We ran LC-ωPBE on an As dangling bond (backed by two Ga and one As) near the interface of Al2O3 on As-terminated GaAs(001) (1.2 Å into the GaAs from interface 1, the upper As-terminated (001) face of GaAs against Al2O3, total charge 0, reaction: As• + HF → As-F + H) (remark: one path at one site in one model; the dangling bond's spin starts on another atom; the released atom ends up bonded, not free; an end point may not be fully relaxed; the path dips below its end; not checked against measurements) and found that its FS energy referenced to the separated reactants, neutral dangling bond and gas-phase HF is 0.69 eV. We ran r²SCAN on a Ga dangling bond with two Sb and one O back-bond near the Al₂O₃/Ga-terminated GaSb(001) interface (0.2 Å into the GaSb from interface 1, the upper cation-terminated (001) face of GaSb against Al2O3, total charge 0, reaction: Ga• + HF → Ga-F + H) (remark: one path at one site in one model; the released atom ends up bonded, not free; an end point may not be fully relaxed; the path dips below its end; the products have a lower arrangement; not checked against measurements) and found that its FS energy referenced to the separated reactants, neutral dangling bond and gas-phase HF is -0.43 eV. When a Ge dangling bond (backed by two Ge and one O) near the interface of GeO2 on Ge(001) (0.9 Å into the Ge from interface 1, total charge 0, reaction: Ge• + HF → Ge-F + H) is calculated with RPBE (remark: one path at one site in one model; an end point may not be fully relaxed; the path dips below its end; not checked against measurements), the FS energy referenced to the separated reactants, neutral dangling bond and gas-phase HF is 2.07 eV.